First-principles data

short-circuited TiN(111)/Al₀.₆₇Sc₀.₃₃N(0001)/TiN(111) capacitor with a wurtzite film and Ti-terminated electrodes, 8 cation planes thick, ordered alloy with zigzag chains of the rarer cation, rock-salt TiN strained to fit the film, abrupt single-domain model, with 1/3 N removed for each outermost cation at its top interface, polarized away from the top interface | r2SCAN+rVV10 (remark: not checked against measurements; the electrode is strained by up to 5.6%; includes any change in the interface's reconstruction) | energy change from the stoichiometric interface (relative to N2 at 0 K, uncorrected): 3.45 eV per N removed